First-principles data

With transition-state theory on ωB97M-V//r2SCAN+rVV10, we obtain for the reaction Hf(NO3)4 → Hf(NO3)3* + NO3* at a full inhibitor layer of acetic acid (bound by AcOH + OH* → C2H3O2* + H2O; 6.7 per nm²) on a-HfO2 with a surface OH coverage of 6.7 per nm² (lateral cell area 1.19 nm², under 10 Pa of gas) (remark: not checked against measurements; a higher saddle may lie on the way; a surface atom is drawn up, over an unknown barrier; no saddle was found; one patch of a glass that a learned potential made; the products lie above the transition state; with estimated vibrations) a log10 of the one-way (forward) rate per site in s⁻¹ at 250 °C, with no reverse reaction of -8.6.
With transition-state theory on r2SCAN+rVV10, we obtain for the reaction AlMe3 → AlMe2* + Me* (AlMe3 = trimethylaluminium) on Ru(0001) surface covered by disordered RuO2 with 3.8 OH/nm² (Ru native-oxide model) (lateral cell area 1.57 nm², under 10 Pa of gas) (remark: this method missed its lab check on sticking probabilities; a lower, reacted state exists; includes a change of the surface's moments; includes a rearrangement of the surface; no saddle was found; one patch of a glass that a learned potential made) a log10 of the one-way (forward) rate per site in s⁻¹ at 250 °C, with no reverse reaction of 4.4.
Calculations on the reaction ZrCl4 → ZrCl3* + Cl* at a full inhibitor layer of aniline (bound by aniline → C6H6N* + ½ H2; 2.7 per nm²) on pristine W(110) (lateral cell area 1.48 nm², under 10 Pa of gas) with transition-state theory on r2SCAN+rVV10 (remark: not checked against measurements; with estimated vibrations) yield a log10 of the one-way (forward) rate per site in s⁻¹ at 250 °C, with no reverse reaction of 4.2.
With transition-state theory on optB88-vdW//r2SCAN+rVV10, we obtain for the reaction MoCl5 → MoCl4* + Cl* at a full inhibitor layer of 1,3-diisopropylimidazol-2-ylidene (bound by IiPr → C9H15N2* + ½ H2; 1.7 per nm²) on bare TiN(100) (1.78 nm² cell, gas at 10 Pa) (remark: not checked against measurements; its electronic state is in doubt; no saddle was found; the products lie above the transition state; with estimated vibrations) a log10 of the one-way (forward) rate per site in s⁻¹ at 400 °C, with no reverse reaction of 4.1.